According to DFT-r2SCAN, Nb$_2$AuAl$_3$ (P6$_3$/mmc) has a DOS at E$_F$ of 0.28 per eV per atom.